Calculated properties

Calculations on an O vacancy (charge 0; 4.6 Å into the amorphous SiO2 from the interface; nearest its centre are Si at 1.5 Å, Si at 1.5 Å and O at 2.5 Å) in a stack of SiO2 on 4H-SiC(1-100) with PBEsol on HSE06 geometries (remark: atoms' shifts narrowly missed their lab check; one small model of the interface) yield a defect-induced O 1s BE shift in the initial-state approximation (one atom, 3.1 Å from the defect center) of 0.03 eV, a defect-induced O 1s BE shift in the initial-state approximation (one atom, 3.5 Å from the defect center) of -0.02 eV, a mean initial-state Si 2p core-electron binding energy shift (ΔCEBE) induced by the defect on 2 atoms lying 3.7 Å from its centre of 0.04 eV, a mean initial-state O 1s core-electron binding energy shift (ΔCEBE) induced by the defect on 2 atoms lying 3.8 Å from its centre of 0.01 eV, a defect-induced Si 2p BE shift in the initial-state approximation (one atom, 3.8 Å from the defect center) of -0.01 eV and a mean initial-state Si 2p core-electron binding energy shift (ΔCEBE) induced by the defect on 2 atoms lying 4.0 Å from its centre of 0.05 eV. With r2SCAN molecular dynamics, we obtain for the recoil ejection of Si from the surface of F-terminated Si(111) (one F per surface Si atom) (0 K, 1.15 nm² cell, one trajectory: Si kicked outward along the normal with 13.01 eV, 4 Si-Si bonds to the surface, 2.36 Å below the topmost atom) a ΔE$_{pot}$(t = 5.8 fs) of 1.26 eV, a ΔE$_{pot}$(t = 12.03 fs) of 3.08 eV, a ΔE$_{pot}$(t = 17.71 fs) of 4.61 eV, a ΔE$_{pot}$(t = 25.49 fs) of 6.29 eV, a ΔE$_{pot}$(t = 34.48 fs) of 7.10 eV and a ΔE$_{pot}$(t = 42.85 fs) of 7.67 eV. Calculations on an O atom (in a molecule with no bond to the surface; bonded to C and Al) of intact adsorbed AlMe2(OiPr) on Ru(0001) with 1 ML of H in fcc sites (adsorbed at a surface density of 0.99 × 10¹⁴ per cm²) with r2SCAN on r2SCAN+rVV10 geometries (remark: at best metastable, as a reacted form is lower) yield a Bader charge on O in the ground state of -1.40 e, a Bader charge on core-ionised O, counting the hole's positive charge of -0.80 e and an adsorbate's uptake of Bader electrons in response to core ionisation (overstates the charge transfer) of 0.26. With r2SCAN+rVV10, we obtain for a single cobalt adatom on Cu(111) whose surface layer is a quarter Bi (remark: the added element's arrangement is assumed) a nearest-neighbor Cu distance at the lowest-energy site of 2.41 angstrom, a z$_{ad}$ − z$_{top}$(clean) at the lowest-energy site of 0.84 angstrom, a Bader charge at the lowest-energy site of 0.20 e and an absolute value of the Hirshfeld-projected spin moment on the adatom, most stable site of 2.06 Bohr magnetons. With rev-vdW-DF2, we obtain for SiH3CH3 adsorbed on Ru/Si-terminated CsCl-type RuSi(110) precovered with 3.1 PF3 per nm² (0.97 nm² surface supercell) (remark: it may split as it lands) a shortest adsorbate-to-substrate Si–Ru bond distance of 2.43 angstrom, a d$_{min}$(Si_ads-Si_surf) of 2.93 angstrom, a shortest adsorbate-to-substrate H–Ru bond distance of 1.67 angstrom, an adsorbate C–H bond length of 1.10 angstrom, an adsorbate C–Si bond length of 1.88 angstrom and a longest Si–H bond in the adsorbed species of 1.85 angstrom. With LAK on r2SCAN geometries, we obtain for a Ga atom (with a share of the trapped electrons; neighbours O at 1.84, 1.95 and 2.07 Å; nearest metal Ga at 2.64 Å; 1.54 Å from the defect) at an O vacancy (charge 0; the missing O was bonded to 3 Ga; nearest metals Ga at 1.4 Å, Ga at 1.5 Å, Ga at 2.8 Å, Ga at 3.4 Å and Ga at 3.6 Å) in amorphous Ga-Zn oxide (Ga:Zn = 2:1) (remark: such values missed their lab check; a learned potential made the glass; includes a lasting rearrangement of the glass; the sign means little, as η is near 1) a ⁷¹Ga C_Q of 24.8 MHz and an asymmetry parameter η of the electric field gradient tensor of 0.94. With optB88-vdW//rev-vdW-DF2, we obtain for the reaction IrO(Cp)* → Ir(Cp)* + O* on Ir(100) (remark: the same calculation in rev-vdW-DF2 missed its lab check; an adsorbate's ring lies on the surface, and has nearly left its metal) an activation energy from the adsorbed reactant of 0.58 eV. Calculations on gaseous nBuSH (name: 1-butanethiol) with binary-encounter-Bethe (BEB) theory on G0W0 levels//ωB97X-D3(BJ) (remark: not checked against measurements) yield a total electron-impact ionization cross section at 70 eV of 16.1 Å², a total electron-impact ionization cross section at 100 eV of 15.4 Å², a total electron-impact ionization cross section at 200 eV of 11.9 Å², a total electron-impact ionization cross section at 500 eV of 6.83 Å² and a total electron-impact ionization cross section at 1000 eV of 4.10 Å².